According to r2SCAN ΔSCF on r2SCAN+rVV10 geometries, a surface Al atom (bonded to 6 Al, and to N of the adsorbate; 0.9 Å above the adsorbate-free surface's top heavy atom) beside intact adsorbed HfCp(NMe2)3 on bare Al(111) (coverage 0.91 per nm²) (remark: its lab check passed, but had no case like this) has a binding energy of the Al 2p3/2 photoemission line (zero at the Fermi level, calibrated using one measured line) of 73.09 eV, an aluminum 2p3/2 core-electron binding energy shift (ΔCEBE) from the same level in the substrate of 0.44 eV, an Al 2p3/2 BE shift from the substrate line (initial-state part only) of 0.50 eV and a ΔBE_final(Al 2p3/2) vs. substrate peak of -0.06 eV.
At the HSE06 ΔSCF on r2SCAN+rVV10 geometries level, a surface Al atom (bonded to 3 N, and to S of the adsorbate; 1.7 Å below the adsorbate-free surface's top heavy atom) beside intact adsorbed H2S on F-covered AlN(0001) (3 F per 4 topmost Al) (coverage = 1.00/nm2) (remark: its lab check passed, but had no case like this; the slab has an unscreened polarization field; the slab's own field lowers the top's lines by roughly 0.55 eV against the substrate's; its calibration, in a metal, may not carry over; a bond of the surface opens) shows an Al 2p3/2 core ionization energy (relative to the vacuum level of the surface with no adsorbate, calibrated using one experimental peak) of 80.21 eV.